Computed values

At the rev-vdW-DF2//r²SCAN+rVV10 level, the reaction HfCl4 → HfCl3* + Cl* at a full inhibitor layer of butanethiol (bound by BuSH → C4H9S* + ½ H2; 5.7 per nm²), less one molecule per cell, on Ru (0001), bare (cell footprint 1.57 nm²) (remark: not checked against measurements) shows an adsorbed-product state energy with respect to the isolated reactants of -0.77 eV.
At the RPBE//rev-vdW-DF2 level, CHCCHCH(C)O(a) → CHCCH(a) + CCHO(a) on the molybdenum (111) surface (remark: not checked against measurements) shows a ΔE of reaction with adsorbates at infinite separation of -0.76 eV.